First-principles data

InAuY2 (P4/mmm) by r²SCAN => reflectivity for light of wavelength 450 nm 49 %, reflectivity for light of wavelength 550 nm 52 %, reflectivity for light of wavelength 633 nm 53 %, reflectivity for light of wavelength 650 nm 54 %
Al5La10Br4 (I4/mcm) by r2SCAN+rVV10 => reflectivity for light of wavelength 450 nm 50 %, reflectivity for light of wavelength 550 nm 52 %, reflectivity for light of wavelength 633 nm 52 %, reflectivity for light of wavelength 650 nm 52 %
Zn3Pd4 (R-3) by r²SCAN => reflectivity for light of wavelength 450 nm 52 %, reflectivity for light of wavelength 550 nm 56 %, reflectivity for light of wavelength 633 nm 59 %, reflectivity for light of wavelength 650 nm 60 %
AuCu2Rh (P4/mmm) by r²SCAN => reflectivity for light of wavelength 450 nm 61 %, reflectivity for light of wavelength 550 nm 64 %, reflectivity for light of wavelength 633 nm 65 %, reflectivity for light of wavelength 650 nm 66 %
Sc4SbS3 (P63/mmc) by r²SCAN => reflectivity for light of wavelength 450 nm 28 %, reflectivity for light of wavelength 550 nm 39 %, reflectivity for light of wavelength 633 nm 53 %, reflectivity for light of wavelength 650 nm 56 %
Mg3Rh4Sn4 (Immm) by r²SCAN => reflectivity for light of wavelength 450 nm 47 %, reflectivity for light of wavelength 550 nm 52 %, reflectivity for light of wavelength 633 nm 52 %, reflectivity for light of wavelength 650 nm 52 %
PtNiMnV (Pmmm) by r²SCAN => reflectivity for light of wavelength 450 nm 61 %, reflectivity for light of wavelength 550 nm 67 %, reflectivity for light of wavelength 633 nm 65 %, reflectivity for light of wavelength 650 nm 64 %
Sn6Rh7Sc4 (Im-3m) by r²SCAN => reflectivity for light of wavelength 450 nm 47 %, reflectivity for light of wavelength 550 nm 54 %, reflectivity for light of wavelength 633 nm 55 %, reflectivity for light of wavelength 650 nm 56 %
AgCuCa4N2 (Amm2) by r²SCAN => reflectivity for light of wavelength 450 nm 46 %, reflectivity for light of wavelength 550 nm 41 %, reflectivity for light of wavelength 633 nm 48 %, reflectivity for light of wavelength 650 nm 49 %
Al9Co2Sr (I41/amd) by r²SCAN => reflectivity for light of wavelength 450 nm 53 %, reflectivity for light of wavelength 550 nm 58 %, reflectivity for light of wavelength 633 nm 59 %, reflectivity for light of wavelength 650 nm 58 %
Rh2YB2 (I4/mmm) by r²SCAN => reflectivity for light of wavelength 450 nm 43 %, reflectivity for light of wavelength 550 nm 45 %, reflectivity for light of wavelength 633 nm 48 %, reflectivity for light of wavelength 650 nm 49 %
Hf6In2N (Fm-3m) by r²SCAN => reflectivity for light of wavelength 450 nm 47 %, reflectivity for light of wavelength 550 nm 47 %, reflectivity for light of wavelength 633 nm 49 %, reflectivity for light of wavelength 650 nm 51 %
Ir6ScSi4 (P-6m2) by r²SCAN => reflectivity for light of wavelength 450 nm 44 %, reflectivity for light of wavelength 550 nm 49 %, reflectivity for light of wavelength 633 nm 53 %, reflectivity for light of wavelength 650 nm 53 %
In2Zn2Sr3 (C2/m) by r²SCAN => reflectivity for light of wavelength 450 nm 48 %, reflectivity for light of wavelength 550 nm 56 %, reflectivity for light of wavelength 633 nm 65 %, reflectivity for light of wavelength 650 nm 66 %
GaNi4Y (P-6m2) by r²SCAN => reflectivity for light of wavelength 450 nm 55 %, reflectivity for light of wavelength 550 nm 61 %, reflectivity for light of wavelength 633 nm 65 %, reflectivity for light of wavelength 650 nm 65 %
Y4Cu3Bi8 (P-4m2) by r2SCAN+rVV10 => reflectivity for light of wavelength 450 nm 54 %, reflectivity for light of wavelength 550 nm 50 %, reflectivity for light of wavelength 633 nm 51 %, reflectivity for light of wavelength 650 nm 51 %
Cu3Mg2Sc2 (R-3m) by r²SCAN => reflectivity for light of wavelength 450 nm 41 %, reflectivity for light of wavelength 550 nm 52 %, reflectivity for light of wavelength 633 nm 58 %, reflectivity for light of wavelength 650 nm 60 %
NiMgY (Pmma) by r²SCAN => reflectivity for light of wavelength 450 nm 57 %, reflectivity for light of wavelength 550 nm 58 %, reflectivity for light of wavelength 633 nm 58 %, reflectivity for light of wavelength 650 nm 59 %
Pd2La2Se (R-3m) by r2SCAN+rVV10 => reflectivity for light of wavelength 450 nm 37 %, reflectivity for light of wavelength 550 nm 37 %, reflectivity for light of wavelength 633 nm 40 %, reflectivity for light of wavelength 650 nm 42 %
WMoBeB (Amm2) by r²SCAN => reflectivity for light of wavelength 450 nm 47 %, reflectivity for light of wavelength 550 nm 49 %, reflectivity for light of wavelength 633 nm 48 %, reflectivity for light of wavelength 650 nm 49 %
MoGeAs (C2/m) by r²SCAN => reflectivity for light of wavelength 450 nm 50 %, reflectivity for light of wavelength 550 nm 48 %, reflectivity for light of wavelength 633 nm 46 %, reflectivity for light of wavelength 650 nm 45 %
CaBa2 (R-3m) by r²SCAN => reflectivity for light of wavelength 450 nm 62 %, reflectivity for light of wavelength 550 nm 56 %, reflectivity for light of wavelength 633 nm 59 %, reflectivity for light of wavelength 650 nm 60 %
Y3Rh2Cu (P4/mmm) by r²SCAN => reflectivity for light of wavelength 450 nm 37 %, reflectivity for light of wavelength 550 nm 46 %, reflectivity for light of wavelength 633 nm 53 %, reflectivity for light of wavelength 650 nm 55 %
IrZn2 (Pnma) by r²SCAN => reflectivity for light of wavelength 450 nm 51 %, reflectivity for light of wavelength 550 nm 52 %, reflectivity for light of wavelength 633 nm 50 %, reflectivity for light of wavelength 650 nm 50 %